Formula	Case	Theory	Remark	Result
wurtzite-type GaN with lanthanum substituted on 33.3% of the cation sites	(0001) thin film under -3% biaxial strain, one quasirandom Ga32La16N48 supercell, monodomain state	DFT (r2SCAN)	not checked against measurements	31 component of the piezoelectric stress tensor e -0.98 C m⁻²; 15 component of the piezoelectric stress tensor e -0.76 C m⁻²; effective thin-film piezoelectric coefficient e31,f -0.80 C m⁻²
Ti-doped polar orthorhombic ZrO2 (Pca2₁) with Ti on 18.8% of cation sites	at zero stress, single quasirandom Zr26Ti6O64 supercell without domain walls, tensor axes: 1 long axis, 3 along P (P = 0 in fluorite)	DFT (PBEsol)	not checked against measurements	31 component of the piezoelectric stress tensor e -4.58 C m⁻²; 32 component of the piezoelectric stress tensor e -3.32 C m⁻²; 15 component of the piezoelectric stress tensor e -0.84 C m⁻²; 24 component of the piezoelectric stress tensor e 0.72 C m⁻²
wurtzite Zn0.67Mg0.33O with Sn on 4.17% of the cation sites and compensating vacancies on 4.17% of the cation sites	stress-free, one quasi-random Zn28Mg16Sn2O48 cell, single domain	DFT (PBEsol)	not checked against measurements	31 component of the piezoelectric stress tensor e -0.44 C m⁻²; 15 component of the piezoelectric stress tensor e -0.38 C m⁻²; effective thin-film piezoelectric coefficient e31,f -2.68 C m⁻²
wurtzite GaN with Ca on 33.3% of the cation sites and Nb on 16.7% of the cation sites	stress-free, one quasi-random Ga24Ca16Nb8N48 cell, single domain	DFT (PBEsol)	not checked against measurements	31 component of the piezoelectric stress tensor e -0.39 C m⁻²; 15 component of the piezoelectric stress tensor e -0.27 C m⁻²; effective thin-film piezoelectric coefficient e31,f -1.15 C m⁻²
wurtzite-type GaN with antimony substituted on 33.3% of the cation sites	zero external stress, random alloy modelled by one Ga32Sb16N48 SQS, no domain walls	r²SCAN+rVV10	not checked against measurements	31 component of the piezoelectric stress tensor e -0.64 C m⁻²; 15 component of the piezoelectric stress tensor e -0.05 C m⁻²; effective thin-film piezoelectric coefficient e31,f 0.25 C m⁻²
wurtzite-type AlN with boron substituted on 16.7% of the cation sites	(0001) thin film under -1% biaxial strain, one quasirandom Al40B8N48 supercell, monodomain state	DFT (r2SCAN)	not checked against measurements	31 component of the piezoelectric stress tensor e -0.48 C m⁻²; 15 component of the piezoelectric stress tensor e -0.24 C m⁻²; effective thin-film piezoelectric coefficient e31,f -0.65 C m⁻²
Pca2₁ Hf0.5Zr0.5O2 with 3.12% Ba on cation sites, compensated by vacancies on 1.56% of O sites	single-domain (001) epitaxial film at -3% in-plane biaxial strain, single Zr16Hf15BaO63 SQS, 1 ∥ long axis, 3 ∥ polarization defined relative to the fluorite phase	DFT (LDA)	not checked against measurements	31 component of the piezoelectric stress tensor e -0.44 C m⁻²; 32 component of the piezoelectric stress tensor e -1.97 C m⁻²; 15 component of the piezoelectric stress tensor e 0.07 C m⁻²; 24 component of the piezoelectric stress tensor e 0.86 C m⁻²
Y,Ce-codoped polar orthorhombic (Pca2_1) Hf0.5Zr0.5O2 with Y on 12.5% and Ce on 6.25% of the cation sites and compensating vacancies on 3.12% of the O sites	at zero stress, single quasirandom Hf13Zr13Y4Ce2O62 supercell without domain walls, tensor axes: 1 long axis, 3 along P (P = 0 in fluorite)	DFT (r2SCAN)	not checked against measurements; the polar phase is strongly distorted; a more distorted form of the stress-free polar phase is lower	31 component of the piezoelectric stress tensor e 0.10 C m⁻²; 32 component of the piezoelectric stress tensor e -0.45 C m⁻²; 15 component of the piezoelectric stress tensor e 0.11 C m⁻²; 24 component of the piezoelectric stress tensor e 0.83 C m⁻²
Pca2₁ ZrO2 with 3.12% Mg on cation sites, compensated by vacancies on 1.56% of O sites	single-domain (001) epitaxial film at -2% in-plane biaxial strain, single Zr31MgO63 SQS, 1 ∥ long axis, 3 ∥ polarization defined relative to the fluorite phase	DFT (r2SCAN)	not checked against measurements	31 component of the piezoelectric stress tensor e -0.73 C m⁻²; 32 component of the piezoelectric stress tensor e -1.87 C m⁻²; 15 component of the piezoelectric stress tensor e -0.06 C m⁻²; 24 component of the piezoelectric stress tensor e 0.85 C m⁻²
Y,Ti-codoped polar orthorhombic (Pca2_1) ZrO2 with Y on 6.25% and Ti on 3.12% of the cation sites and compensating vacancies on 1.56% of the O sites	at zero stress, single quasirandom Zr29Y2TiO63 supercell without domain walls, tensor axes: 1 long axis, 3 along P (P = 0 in fluorite)	DFT (PBEsol)	not checked against measurements	31 component of the piezoelectric stress tensor e -1.46 C m⁻²; 32 component of the piezoelectric stress tensor e -1.67 C m⁻²; 15 component of the piezoelectric stress tensor e -0.17 C m⁻²; 24 component of the piezoelectric stress tensor e 0.80 C m⁻²
Pca2₁ ZrO2 with 6.25% Lu on cation sites, compensated by vacancies on 1.56% of O sites	single-domain (001) epitaxial film at -2% in-plane biaxial strain, single Zr30Lu2O63 SQS, 1 ∥ long axis, 3 ∥ polarization defined relative to the fluorite phase	DFT (r2SCAN)	not checked against measurements	31 component of the piezoelectric stress tensor e -0.58 C m⁻²; 32 component of the piezoelectric stress tensor e -1.78 C m⁻²; 15 component of the piezoelectric stress tensor e -0.01 C m⁻²; 24 component of the piezoelectric stress tensor e 0.84 C m⁻²
Ce-doped polar orthorhombic ZrO2 (Pca2₁) with Ce on 6.25% of cation sites	single-domain (001) epitaxial film at -3% in-plane biaxial strain, single Zr30Ce2O64 SQS, 1 ∥ long axis, 3 ∥ polarization defined relative to the fluorite phase	r²SCAN+rVV10	not checked against measurements	31 component of the piezoelectric stress tensor e -0.56 C m⁻²; 32 component of the piezoelectric stress tensor e -2.15 C m⁻²; 15 component of the piezoelectric stress tensor e 0.05 C m⁻²; 24 component of the piezoelectric stress tensor e 0.92 C m⁻²
Pca2₁ Hf0.5Zr0.5O2 with 12.5% Er on cation sites, compensated by vacancies on 3.12% of O sites	at zero stress, single quasirandom Hf14Zr14Er4O62 supercell without domain walls, tensor axes: 1 long axis, 3 along P (P = 0 in fluorite)	r²SCAN+rVV10	not checked against measurements	31 component of the piezoelectric stress tensor e 0.06 C m⁻²; 32 component of the piezoelectric stress tensor e -1.14 C m⁻²; 15 component of the piezoelectric stress tensor e 0.23 C m⁻²; 24 component of the piezoelectric stress tensor e 0.75 C m⁻²
Mg/Ti co-substituted wurtzite Al0.67Sc0.33N with cation-site fractions of 8.33% Mg and 8.33% Ti	zero external stress, random alloy modelled by one Al24Sc16Ti4Mg4N48 SQS, no domain walls	r²SCAN+rVV10	not checked against measurements	31 component of the piezoelectric stress tensor e -0.74 C m⁻²; 15 component of the piezoelectric stress tensor e -0.17 C m⁻²; effective thin-film piezoelectric coefficient e31,f -3.84 C m⁻²
Si-doped polar orthorhombic Hf0.5Zr0.5O2 (Pca2₁) with Si on 9.38% of cation sites	at zero stress, single quasirandom Zr15Hf14Si3O64 supercell without domain walls, tensor axes: 1 long axis, 3 along P (P = 0 in fluorite)	DFT (LDA)	not checked against measurements	31 component of the piezoelectric stress tensor e -1.66 C m⁻²; 32 component of the piezoelectric stress tensor e -1.48 C m⁻²; 15 component of the piezoelectric stress tensor e -0.27 C m⁻²; 24 component of the piezoelectric stress tensor e 0.97 C m⁻²
Al,Sc-codoped polar orthorhombic (Pca2_1) HfO2 with Al on 6.25% and Sc on 6.25% of the cation sites and compensating vacancies on 3.12% of the O sites	at zero stress, single quasirandom Hf28Al2Sc2O62 supercell without domain walls, tensor axes: 1 long axis, 3 along P (P = 0 in fluorite)	DFT (r2SCAN)	not checked against measurements	31 component of the piezoelectric stress tensor e -0.65 C m⁻²; 32 component of the piezoelectric stress tensor e -2.52 C m⁻²; 15 component of the piezoelectric stress tensor e -0.29 C m⁻²; 24 component of the piezoelectric stress tensor e 1.55 C m⁻²
polar orthorhombic (Pca21) Hf0.5Zr0.5O2 with Sc on 18.8% of the cation sites and compensating vacancies on 4.69% of the O sites	stress-free, one quasi-random Hf13Zr13Sc6O61 cell, single domain, axis 1 the long one and 3 along the polarization as counted from fluorite	hybrid DFT (HSE06)	not checked against measurements; the polar phase is strongly distorted; a more distorted form of the stress-free polar phase is lower	31 component of the piezoelectric stress tensor e 2.27 C m⁻²; 32 component of the piezoelectric stress tensor e -0.59 C m⁻²; 15 component of the piezoelectric stress tensor e 0.54 C m⁻²; 24 component of the piezoelectric stress tensor e 1.20 C m⁻²
La,Si-codoped polar orthorhombic (Pca2_1) ZrO2 with La on 12.5% and Si on 6.25% of the cation sites and compensating vacancies on 3.12% of the O sites	at zero stress, single quasirandom Zr26La4Si2O62 supercell without domain walls, tensor axes: 1 long axis, 3 along P (P = 0 in fluorite)	DFT (LDA)	not checked against measurements; the polar phase is strongly distorted	31 component of the piezoelectric stress tensor e -1.66 C m⁻²; 32 component of the piezoelectric stress tensor e -0.67 C m⁻²; 15 component of the piezoelectric stress tensor e 0.06 C m⁻²; 24 component of the piezoelectric stress tensor e 0.79 C m⁻²
Pca2₁ Hf0.5Zr0.5O2 with 3.12% Sr on cation sites, compensated by vacancies on 1.56% of O sites	single-domain (111) epitaxial film at +3% in-plane biaxial strain, single Zr16Hf15SrO63 SQS, 1 ∥ long axis, 3 ∥ polarization defined relative to the fluorite phase	DFT (PBEsol)	not checked against measurements	31 component of the piezoelectric stress tensor e -2.55 C m⁻²; 32 component of the piezoelectric stress tensor e -2.22 C m⁻²; 15 component of the piezoelectric stress tensor e -0.45 C m⁻²; 24 component of the piezoelectric stress tensor e 0.79 C m⁻²
Pca2₁ ZrO2 with 6.25% Al on cation sites, compensated by vacancies on 1.56% of O sites	single-domain (111) epitaxial film at 0% in-plane biaxial strain, single Zr30Al2O63 SQS, 1 ∥ long axis, 3 ∥ polarization defined relative to the fluorite phase	DFT (LDA)	not checked against measurements	31 component of the piezoelectric stress tensor e -1.08 C m⁻²; 32 component of the piezoelectric stress tensor e -2.05 C m⁻²; 15 component of the piezoelectric stress tensor e -0.23 C m⁻²; 24 component of the piezoelectric stress tensor e 1.03 C m⁻²
polar orthorhombic (Pca21) Hf0.5Zr0.5O2	single-domain (001) epitaxial film at -3% in-plane biaxial strain, single Hf16Zr16O64 SQS, 1 ∥ long axis, 3 ∥ polarization defined relative to the fluorite phase	DFT (r2SCAN)	not checked against measurements	31 component of the piezoelectric stress tensor e -0.75 C m⁻²; 32 component of the piezoelectric stress tensor e -1.79 C m⁻²; 15 component of the piezoelectric stress tensor e 0.00 C m⁻²; 24 component of the piezoelectric stress tensor e 0.88 C m⁻²
scandium-doped wurtzite AlN (50% of cation sites) with dopants only in alternate basal planes	fully relaxed Al24Sc24N48 supercell, single-domain	r²SCAN+rVV10	-	31 component of the piezoelectric stress tensor e -0.58 C m⁻²; 15 component of the piezoelectric stress tensor e -0.31 C m⁻²; effective thin-film piezoelectric coefficient e31,f -1.87 C m⁻²
Pca2₁ Hf0.5Zr0.5O2 with 6.25% La on cation sites, compensated by vacancies on 1.56% of O sites	single-domain (001) epitaxial film at -2% in-plane biaxial strain, single Hf15Zr15La2O63 SQS, 1 ∥ long axis, 3 ∥ polarization defined relative to the fluorite phase	r²SCAN+rVV10	not checked against measurements	31 component of the piezoelectric stress tensor e -1.84 C m⁻²; 32 component of the piezoelectric stress tensor e -3.04 C m⁻²; 15 component of the piezoelectric stress tensor e 0.01 C m⁻²; 24 component of the piezoelectric stress tensor e 0.82 C m⁻²
Al,Gd-codoped polar orthorhombic (Pca2_1) Hf0.5Zr0.5O2 with Al on 6.25% and Gd on 6.25% of the cation sites and compensating vacancies on 3.12% of the O sites	at zero stress, single quasirandom Hf14Zr14Al2Gd2O62 supercell without domain walls, tensor axes: 1 long axis, 3 along P (P = 0 in fluorite)	r²SCAN+rVV10	not checked against measurements	31 component of the piezoelectric stress tensor e 0.29 C m⁻²; 32 component of the piezoelectric stress tensor e -1.73 C m⁻²; 15 component of the piezoelectric stress tensor e -0.18 C m⁻²; 24 component of the piezoelectric stress tensor e 1.31 C m⁻²
Pca2₁ HfO2 with 6.25% Sc on cation sites, compensated by vacancies on 1.56% of O sites	single-domain (111) epitaxial film at +3% in-plane biaxial strain, single Hf30Sc2O63 SQS, 1 ∥ long axis, 3 ∥ polarization defined relative to the fluorite phase	DFT (r2SCAN)	not checked against measurements	31 component of the piezoelectric stress tensor e -6.45 C m⁻²; 32 component of the piezoelectric stress tensor e -3.57 C m⁻²; 15 component of the piezoelectric stress tensor e -0.86 C m⁻²; 24 component of the piezoelectric stress tensor e 0.54 C m⁻²
HfO2 (polar orthorhombic, No. 29) doped with Ga and Nb on 12.5% and 12.5% of the cation sites respectively	at zero stress, single quasirandom Hf24Ga4Nb4O64 supercell without domain walls, tensor axes: 1 long axis, 3 along P (P = 0 in fluorite)	DFT (LDA)	not checked against measurements	31 component of the piezoelectric stress tensor e -2.56 C m⁻²; 32 component of the piezoelectric stress tensor e -1.85 C m⁻²; 15 component of the piezoelectric stress tensor e -0.42 C m⁻²; 24 component of the piezoelectric stress tensor e 0.89 C m⁻²
wurtzite ZnO doped with Sc (4.17% of cation sites), charge-compensated by cation vacancies (2.08% of cation sites)	zero external stress, random alloy modelled by one Zn45Sc2O48 SQS, no domain walls	DFT (PBEsol)	not checked against measurements	31 component of the piezoelectric stress tensor e -0.53 C m⁻²; 15 component of the piezoelectric stress tensor e -0.47 C m⁻²; effective thin-film piezoelectric coefficient e31,f -1.61 C m⁻²
wurtzite-type AlN with scandium substituted on 41.7% of the cation sites	(0001) thin film under +2% biaxial strain, one quasirandom Al28Sc20N48 supercell, monodomain state	DFT (PBEsol)	not checked against measurements	31 component of the piezoelectric stress tensor e -0.97 C m⁻²; 15 component of the piezoelectric stress tensor e -0.09 C m⁻²; effective thin-film piezoelectric coefficient e31,f -7.36 C m⁻²
Gd,Si-codoped polar orthorhombic (Pca2_1) HfO2 with Gd on 12.5% and Si on 6.25% of the cation sites and compensating vacancies on 3.12% of the O sites	at zero stress, single quasirandom Hf26Gd4Si2O62 supercell without domain walls, tensor axes: 1 long axis, 3 along P (P = 0 in fluorite)	DFT (PBEsol)	not checked against measurements; the polar phase is strongly distorted	31 component of the piezoelectric stress tensor e -7.89 C m⁻²; 32 component of the piezoelectric stress tensor e -6.00 C m⁻²; 15 component of the piezoelectric stress tensor e 0.00 C m⁻²; 24 component of the piezoelectric stress tensor e 0.47 C m⁻²
Ti-doped polar orthorhombic Hf0.5Zr0.5O2 (Pca2₁) with Ti on 12.5% of cation sites	at zero stress, single quasirandom Hf14Zr14Ti4O64 supercell without domain walls, tensor axes: 1 long axis, 3 along P (P = 0 in fluorite)	hybrid DFT (HSE06)	not checked against measurements	31 component of the piezoelectric stress tensor e -5.73 C m⁻²; 32 component of the piezoelectric stress tensor e -3.47 C m⁻²; 15 component of the piezoelectric stress tensor e -0.78 C m⁻²; 24 component of the piezoelectric stress tensor e 0.36 C m⁻²
Pca2₁ ZrO2 with 18.8% Gd on cation sites, compensated by vacancies on 4.69% of O sites	at zero stress, single quasirandom Zr26Gd6O61 supercell without domain walls, tensor axes: 1 long axis, 3 along P (P = 0 in fluorite)	DFT (r2SCAN)	not checked against measurements; the polar phase is strongly distorted; a more distorted form of the stress-free polar phase is lower; linear only in small strains	31 component of the piezoelectric stress tensor e -0.08 C m⁻²; 32 component of the piezoelectric stress tensor e -0.48 C m⁻²; 15 component of the piezoelectric stress tensor e 0.12 C m⁻²; 24 component of the piezoelectric stress tensor e 0.75 C m⁻²
Pca2₁ Hf0.5Zr0.5O2 with 12.5% Dy on cation sites, compensated by vacancies on 3.12% of O sites	at zero stress, single quasirandom Hf14Zr14Dy4O62 supercell without domain walls, tensor axes: 1 long axis, 3 along P (P = 0 in fluorite)	r²SCAN+rVV10	not checked against measurements	31 component of the piezoelectric stress tensor e -0.01 C m⁻²; 32 component of the piezoelectric stress tensor e -1.15 C m⁻²; 15 component of the piezoelectric stress tensor e 0.23 C m⁻²; 24 component of the piezoelectric stress tensor e 0.74 C m⁻²